Task: estimate the ωB97M-V//ωB97X-D3(BJ) result for the gas-phase dissociative ionization e⁻ + SiPh(OMe) → SiPh⁺ + OCH3 + 2 e⁻ (remark: not checked against measurements).
Answer: 0 K thermochemical threshold energy 11.07 eV

Task: estimate the r2SCAN-D4//ωB97X-D3(BJ) result for gas-phase dissociative attachment (e + Si(NCO)4 → NCO + Si(NCO)3⁻) (remark: not checked against measurements).
Answer: 0 K thermochemical threshold energy 2.48 eV

Q: What does CCSD(T)//ωB97X-D3(BJ) give for gas-phase dissociative attachment (e + CH2SH → SH + CH2⁻) (parent molecule: sulfanylmethyl radical) (remark: not checked against measurements)?
A: The 0 K thermochemical threshold energy is 3.14 eV.

Task: estimate the r2SCAN-D4//ωB97X-D3(BJ) result for the gas-phase dissociative electron attachment e⁻ + Cu(acac)(CNMe) → Cu(CNMe)⁻ (as loosely held pieces) + acac (CNMe: methyl isocyanide, acac: acetylacetonato) (remark: not checked against measurements).
Answer: 0 K thermochemical threshold energy 3.95 eV

Task: estimate the r2SCAN-D4//ωB97X-D3(BJ) result for the gas-phase dissociative electron attachment e⁻ + ZrCl4(py) → ZrCl3(py)⁻ (rearranged) + Cl (py: pyridine) (remark: not checked against measurements).
Answer: 0 K thermochemical threshold energy 2.49 eV

Task: estimate the ωB97M-V//ωB97X-D3(BJ) result for the gas-phase dissociative ionization e⁻ + SiBr(NMe2) → Si(NMe2)⁺ + Br + 2 e⁻ (remark: not checked against measurements).
Answer: 0 K thermochemical threshold energy 10.06 eV

Q: What does B2GP-PLYP-D3(BJ)//ωB97X-D3(BJ) give for the gas-phase EI fragmentation pathway Ta(SH)4 + e⁻ → [Ta(SH)3]⁺ + SH + 2e⁻ (remark: not checked against measurements)?
A: The 0 K thermochemical threshold energy is 10.78 eV.

Q: What does ωB97M-V//ωB97X-D3(BJ) give for the formation of the CO⁺/FeCl2(CO)⁻ ion pair in electron collisions with free FeCl2(CO)2 molecules (remark: not checked against measurements)?
A: The 0 K thermochemical threshold energy is 12.45 eV.

Task: estimate the CCSD(T)//ωB97X-D3(BJ) result for the gas-phase ion-pair formation e⁻ + LaOF → LaF⁺ + O⁻ + e⁻ (remark: not checked against measurements).
Answer: 0 K thermochemical threshold energy 11.59 eV

Task: estimate the r2SCAN-D4//ωB97X-D3(BJ) result for the gas-phase dissociative electron attachment e⁻ + TaCl4(SMe) → TaCl4⁻ + SMe (remark: not checked against measurements; a ground state's spin is unsure).
Answer: 0 K thermochemical threshold energy 1.10 eV

Q: What does ωB97M-V//ωB97X-D3(BJ) give for the gas-phase dissociative electron attachment e⁻ + Ta(tBu)F4 → TaF4 + tBu⁻ (remark: not checked against measurements)?
A: The 0 K thermochemical threshold energy is 2.77 eV.

Q: What does r2SCAN-D4//ωB97X-D3(BJ) give for the gas-phase ion-pair formation e⁻ + TaCl5(PMe3) → TaCl4(PMe3)⁺ + Cl⁻ + e⁻ (remark: not checked against measurements)?
A: The 0 K thermochemical threshold energy is 6.55 eV.

Task: estimate the r2SCAN-D4//ωB97X-D3(BJ) result for the gas-phase dissociative electron attachment e⁻ + SiF(NMe2)2 → SiF(NMe2) + NMe2⁻ (remark: not checked against measurements).
Answer: 0 K thermochemical threshold energy 1.53 eV

Task: estimate the r2SCAN-D4//ωB97X-D3(BJ) result for dissociative electron capture by gaseous SiFBr2 to give SiFBr⁻ and atomic bromine (remark: not checked against measurements).
Answer: 0 K thermochemical threshold energy 1.33 eV

Task: estimate the PBE0-D3(BJ)//ωB97X-D3(BJ) result for electron-impact ion-pair formation from gas-phase BHFCl giving BFCl⁺ and H⁻ (remark: not checked against measurements).
Answer: 0 K thermochemical threshold energy 11.73 eV

Task: estimate the B2GP-PLYP-D3(BJ)//ωB97X-D3(BJ) result for dissociative electron capture by gaseous HfF(OH)3 to give Hf(OH)3⁻ and atomic fluorine (remark: not checked against measurements).
Answer: 0 K thermochemical threshold energy 6.46 eV